Simulation summary

Ir(C₂H₄)₂(acac) adsorbed on the (111) facet of iridium precovered with 7.4 Si per square nanometre, 1.61 nm² cell, acac: acetylacetonate; RPBE//rev-vdW-DF2 (remark: the same calculation in rev-vdW-DF2 missed its lab check on clean surfaces); adsorption energy (negative values indicate binding) -1.16 eV
HF adsorbed on Rh(111) precovered with 11.9 F per nm², 1.01 nm² cell; rev-vdW-DF2 (remark: this method missed its lab check on clean surfaces; an adsorbed state may be short-lived); adsorption energy (negative values indicate binding) -0.65 eV
CH₃(ads) on Ru(0001) precovered with cyclopentadienyl (Cp) groups at 1.3 per nm², 1.59 nm² cell; RPBE//rev-vdW-DF2 (remark: the same calculation in rev-vdW-DF2 missed its lab check on clean surfaces); adsorption energy (negative values indicate binding) -1.66 eV